Simulation summary

N<sub>2</sub>H<sub>4</sub>* + O* → NH<sub>2</sub>NH* + OH* on Ru(0001) predosed to 5.9 O per nm², surface cell area 1.02 nm² / optB88-vdW//rev-vdW-DF2 (remark: not checked against measurements) / reaction energy at infinite separation of the adsorbed species: -0.16 eV